HISS gives a H interstitial defect (Hᵢ) in quartz (SiO₂) in P3₂21 (total magnetic moment 0 μB for q = +1 and 1 μB for q = 0) (remark: one charge is never the lowest (negative U); from an extrapolated curve; such values missed their lab check) a lattice relaxation energy in charge state 0, starting from the relaxed structure of charge state +1 of 4.12 eV.